Simulation summary

Calculations on a perovskite SrTiO3/CaZrO3 (111) superlattice (3 then 1 cation planes, unstressed, s.g. R3, a ≤ b ≤ c in pseudocubic axes) with DFT-LDA (remark: the same calculation in r2SCAN+rVV10 missed its lab check; the cell is polar, so this may be a frozen ferroelectric's response; omits the quantum motion that keeps real SrTiO3 non-polar) yield a wavenumber of the soft transverse optical phonon polarised along c of 178 cm⁻¹, a soft-mode fraction of the ionic dielectric constant along a of 0.14 and a Δε_soft/ε_ion along c of 0.14.